Calculated properties

Calculations on C₁₄H₆Br₂O₂ (P1̄, No. 2) with r²SCAN+rVV10 yield a mean Bader charge (C) of 0.13 e, a mean Bader charge (H) of 0.11 e, a mean Bader charge (O) of -1.14 e and a mean Bader charge (Br) of -0.07 e.

With r2SCAN, we obtain for Sr₂AgAu₃ (Cm, No. 8) a mean Bader charge (Sr) of 1.43 e, a mean Bader charge (Ag) of -0.37 e and a mean Bader charge (Au) of -0.83 e.